First-principles data

We ran HSE06 on orthorhombic BaLu2O4 [Cmcm] and found that its HSE06 BTE lattice thermal conductivity κL in the best-conducting direction at 300 K is 9.27 W/(m K).
When orthorhombic BaAlO(BO3) [Cccm] is calculated with HSE06, the HSE06 BTE lattice thermal conductivity κL in the best-conducting direction at 300 K is 3.77 W/(m K).